Simulation summary

crystal, symmetry, system, theory, remark, result, experimental value
Fe4CoPt3, No. 139, +1.2% (001) biaxial strain, DFT (r2SCAN), -, density of states within about 0.2 eV of the Fermi level 0.837 states/eV per atom; spin polarisation near the Fermi level -68.65 %; largest spin moment on one atom 3.203 μB, -
HfSSe, -, atomically thin sheet, DFT (PBE), -, electron affinity 4.98 eV, -
In2GaAs2Sb, Imm2, -, PET-OMat-S (machine-learned potential), -, energy of formation -0.21 eV per atom, -
GaAlB2N4, No. 8, -, DFT (PBEsol), -, volume 8.3 Å³ per atom, -
AgDyS2, No. 166, -, DFT (PBE), -, energy of formation -1.25 eV per atom, -
B3 aluminium antimonide, -, "+1% uniaxial deformation along [111], cell otherwise fixed", hybrid DFT (HSE06), -, calculated smallest direct gap 2.220 eV, "unstrained AlSb (F-43m): smallest direct gap = 2.22 eV (300 K, optical)"
Ta2S5, No. 25, -, SevenNet-0 (machine-learned potential), -, volume 22.6 Å³ per atom, -
fluorite-type CoSi2, Fm-3m, -, DFT (PBEsol), without LO-TO splitting, top optical phonon 343 cm⁻¹, -
ZrSi2O6, C2, -, SevenNet-l3i5 (machine-learned potential), -, energy of formation -2.90 eV per atom, -
t-tellurium, -, +0.8% uniaxial strain parallel to [11-20], PET-OMat-S (machine-learned potential), doubtful: it relaxed to a cell whose proportions differ from the given one's by over 8%, "energy relative to the unstrained cell 0.090 meV/atom; uniaxial stress, positive in tension 0.104 GPa", -
NbNBr, -, atomically thin sheet, DFT (r2SCAN), doubtful, work function 4.71 eV, -
ZrSnS4, -, "atomically thin sheet, uniaxial strain ε_yy = +1.5%, y in-plane and ⊥ shortest lattice vector", PET-MAD-S 1.6+D3(BJ) (machine-learned potential), -, "energy relative to the unstrained cell 1.513 meV/atom; uniaxial stress, positive in tension 0.854 N/m", -
orthorhombic indium(II) sulfide, No. 58, under an applied pressure of 1 GPa, DFT (PBEsol), -, lowest optical phonon at the zone centre (negative if imaginary) 40.35 cm⁻¹; mean electronic relative permittivity 11.20; long-wavelength refractive index (mean over directions) 3.346, -
YV3O6, No. 146, -, PET-OMat-S (machine-learned potential), -, shear modulus (Hill average) 53.68 GPa; Young's modulus (Hill average) 146.0 GPa; elastic constant C11 269.4 GPa; elastic constant C12 168.8 GPa; elastic constant C13 121.3 GPa; elastic constant C33 221.1 GPa, -
Ga2InN3, P-3m1, -, DFT (LDA), -, energy of formation -0.19 eV per atom, -
InAl2P3, No. 119, -, DFT (PBEsol), -, bulk modulus 80 GPa, -
Sr2ZrSnO6, No. 83, +0.5% (110) biaxial strain, DFT (PBEsol), -, volume 13.6 Å³ per atom, -
AuCuSn8, No. 21, -, DFT (PBEsol), -, volume 24.1 Å³ per atom, -
Co3In2, No. 166, -, PET-OMat-S (machine-learned potential), -, shear modulus (Hill average) 35.69 GPa; Young's modulus (Hill average) 95.55 GPa; elastic constant C11 162.1 GPa; elastic constant C12 99.86 GPa; elastic constant C13 50.56 GPa; elastic constant C33 166.2 GPa, -
Y2CdSe4, P3m1, -, revTPSS, -, mean electron mass 0.81 electron masses, -
nickel monotelluride, -, atomically thin sheet, DFT (PBEsol), doubtful, work function 4.41 eV, -
Mg2SnSiO6, No. 146, -, DFT (PBEsol), -, mean electron mass 0.35 electron masses, -
copper(I) gallium oxide, No. 99, -, SCAN, -, density of states within about 0.2 eV of the Fermi level 0.349 states/eV per atom, -
half-Heusler HfPtSn, -, at the lattice parameters of TiPtSn, PBE0, -, calculated band gap 2.03 eV, -